formula & space group & case & method & remark & ΔE$_{sub}$ [eV] \\
\hline
Pb8Sn2Se5Te5 & P1 & Sb substituting for Te (site 2 of 5), 1 in 10 & DFT-HSE06 & doubtful: it includes the strain energy of another functional's geometry & 1.53 \\
orthorhombic Zr$_2$Zn$_3$Ga$_3$ & Pmmm, #47 & Tl$_\text{Ga}$ center (next to 2 Ga, 6 Zn and 4 Zr), on 1 of 12 sublattice sites & r²SCAN+SOC & doubtful: it includes the strain energy of another functional's geometry & 1.15 \\
tetragonal Sc$_4$Ru$_3$Pd & P4/mmm, #123 & Ag$_\text{Pd}$ center, on 1 of 4 sublattice sites & DFT-PBEsol & - & 1.14 \\
hexagonal Li$_2$Ba$_2$SbBi & P$\bar{6}$m2, #187 & As$_\text{Bi}$ center, on 1 of 4 sublattice sites & WC & doubtful: it includes the strain energy of another functional's geometry & -0.22 \\
KAs2 & C2/m & Ba substituting for K, 1 in 12 & DFT-HSE06 & doubtful: it includes the strain energy of another functional's geometry & -0.19 \\
monoclinic Zr$_3$MoRu$_2$Si$_3$ & Cm, #8 & Hf$_\text{Zr}$ center (site 1 of 2), on 1 of 9 sublattice sites & DFT-PBEsol & - & 0.05 \\
orthorhombic lanthanum tantalate & - & Sc$_\text{Ta}$ center, on 1 of 4 sublattice sites & DFT-r2SCAN & - & 4.09 \\
orthorhombic ZnSiN2 & Pna21 & B substituting for Zn, 1 in 8 & r²SCAN+D4 & doubtful: it includes the strain energy of another functional's geometry & 3.50 \\
HfTi2SiC4 & P3m1 & In substituting for Ti (site 1 of 2), 1 in 8 & vdW-DF-cx & doubtful: it includes the strain energy of another functional's geometry & 3.91 \\
hexagonal InGaS$_3$ & P6$_1$, #169 & Pb$_\text{In}$ center, on 1 of 6 sublattice sites & DFT-HSE06 & doubtful: it includes the strain energy of another functional's geometry & 1.75 \\
Cd3PCl3 & Pm & S substituting for P, 1 in 4 & DFT-PBEsol & - & -0.14 \\
kawazulite (Bi$_2$Te$_2$Se) & - & Si$_\text{Bi}$ center, on 1 of 14 sublattice sites & HSE06+D3(BJ) & - & 1.47 \\
trigonal MgZn$_3$S$_2$Se$_2$ & P3m1, #156 & Te$_\text{S}$ center (site 2 of 4), on 1 of 12 sublattice sites & DFT (LDA) & doubtful: it includes the strain energy of another functional's geometry & 1.06 \\
corundum-type Ti2O3 & R-3c & Sn substituting for Ti, 1 in 16 & PET-OMAD-S (machine-learned potential) & - & 5.09 \\
hexagonal Y$_6$PtIn$_2$ & P$\bar{6}$2m, #189 & Ta$_\text{Y}$ center (14-fold site), on 1 of 18 sublattice sites & DFT-PBEsol & - & 1.41 \\
monoclinic BeCd$_4$Te$_5$ & Cm, #8 & Se$_\text{Te}$ center (next to 1 Be), on 1 of 15 sublattice sites & BEEF-vdW & doubtful: it includes the strain energy of another functional's geometry & -0.40 \\